- AlH₃ (aluminum hydride) (Pnnm), (0 1 0) surface plane, 11.0 Å film: PBEsol+D3(BJ) ionization potential (IP) 6.13 eV
- Cd3 Mg1 S2 Se2 (Cm), (0 1 0) surface plane, 6.3 Å film: DFT (PBEsol) ionization potential (IP) 5.83 eV
- low quartz (silica), (0001) surface plane, 7.4 Å film: DFT (PBE) ionization potential (IP) 8.45 eV; vs measured: SiO2 (amorphous): ionisation energy = 9.4 eV
- thortveitite (Sc2Si2O7) (C2/m), (110) surface, 5.1 Å film: r2SCAN meta-GGA ionization potential (IP) 7.31 eV